First-principles data

| Crystal | Case | Functional | Remark | in-plane IR intensity per cell (x + y) [km/mol] |
|---|---|---|---|---|
| α-cristobalite SiO₂(101) surface with 4.9 single silanol groups per nm² | band of the O-H stretch of hydrogen-bonded OH bonded to Si (one mode per cell) at the reacting site before the step O-MoOCl3* + H2O → O-MoOCl2(OH)* + HCl (earlier: MoOCl4 binds at O-H and loses Cl as HCl), 1.6 nm² cell | PBEsol | not checked against measurements; rough, from few k-points | 920 |